Computed values

formula  space group  theory  direct absorption edge (α = 1 μm⁻¹) [eV]  calculated absorption threshold measured from the band-gap energy [eV]  direct absorption edge (α = 10 μm⁻¹) [eV]  coefficient of direct absorption for 589 nm light [per μm]  ideal solar cell efficiency for a 0.5 μm thick absorber with direct absorption only [%]
KPb2ScCl8  P2/m  r²SCAN+rVV10 shifted to the HSE06 gap  4.38  0.17  4.65  0.00  0.0